DFT results

gadolinium- and scandium-doped Pca2_1 HfO2 with the two dopants on 6.25% and 6.25% of the cation sites respectively and 3.12% of the O sites vacant for charge compensation, stress-free, Hf28Gd2Sc2O62 SQS supercell, one configuration by r²SCAN+rVV10 → effective coordination number of O 3.4, mean bond length of O 2.131 Å
reaction chain-C6* → CCCC* + C2* on Si-terminated IrSi(011) (axes b < a < c), chain-C6: a chain of bare carbon atoms by harmonic transition-state theory on rev-vdW-DF2 (remark: this method missed its lab check on barriers) → log10 of the forward rate constant in s⁻¹ (200 °C) -4.6, log10 of the forward rate constant in s⁻¹ (300 °C) -1.6, log10 of the forward rate constant in s⁻¹ (400 °C) 0.6, log10 of the backward rate constant in s⁻¹ (300 °C, per site at unit coverages) 3.2
CuAl2 (space group I4/mcm), interstitial He atom, in a 1 bar helium atmosphere, barring compound formation by r²SCAN+rVV10 on rescaled r²SCAN geometries (remark: not checked against measurements) → log10 of the solubility in He atoms per host atom (100 °C) -37.9, log10 of the solubility in He atoms per host atom (400 °C) -23.9, log10 of the solubility in He atoms per host atom (800 °C) -17.3
amorphous InGaZnO4 of low density (5.24 g/cm³), Zn atom (neighbours O at 1.87, 1.90 and 1.94 Å; nearest metal Ga at 3.12 Å; 3.5 Å from the defect) at interstitial H (charge +1; as a hydroxyl; nearest metals Zn at 2.5 Å, In at 2.7 Å, Ga at 3.2 Å, Ga at 3.4 Å and Zn at 3.5 Å) by HSE06 on r²SCAN geometries (remark: such values missed their lab check; a learned potential made the glass) → quadrupole coupling C_Q of ⁶⁷Zn 51.3 MHz, field-gradient asymmetry η 0.19